According to r2SCAN+rVV10, an arsenic-on-aluminum substitution (As_{Al}) (next to 9 Al and 5 Ru) in tetragonal Ru2Al3 [I4/mmm] (sublattice concentration 1/27) has a substitution energy E_sub of 0.5 eV.

At the BEEF-vdW level, a copper-on-iridium substitution (Cu_{Ir}) (site 3 of 3) in tetragonal Ca2Ir4NiP3 [P-4m2] (sublattice concentration 1/12) (remark: doubtful: it includes the strain energy of another functional's geometry) shows a substitution energy E_sub of 0.3 eV.

At the r²SCAN level, Ti substituting for Si in akimotoite (MgSiO3) [R-3] (1 in 14) shows a substitution energy E_sub of -0.8 eV.

According to HSE06, Ru substituting for Mg in MgMoN2 [P63/mmc] (1 in 8) (remark: doubtful: it includes the strain energy of another functional's geometry) has a substitution energy E_sub of 4.3 eV.

At the PET-OMat-S (machine-learned potential) level, a tellurium-on-chlorine substitution (Te_{Cl}) in tetragonal Cs2AgInCl6 [I4/mmm] (sublattice concentration 1/18) shows a substitution energy E_sub of 3.0 eV.

According to PET-OMat-S (machine-learned potential), Cd substituting for Cu in YCu2Zn3 [P6/mmm] (1 in 12) has a substitution energy E_sub of 0.6 eV.

At the r²SCAN level, an arsenic-on-tellurium substitution (As_{Te}) (site 4 of 4) in triclinic Pb7SSe2Te4 [P1] (sublattice concentration 1/8) (remark: doubtful: it includes the strain energy of another functional's geometry) shows a substitution energy E_sub of 1.3 eV.

According to HSE06, a zirconium-on-tungsten substitution (Zr_{W}) (next to 8 W) in cubic V3W5 [Im-3m] (sublattice concentration 1/20) has a substitution energy E_sub of 1.9 eV.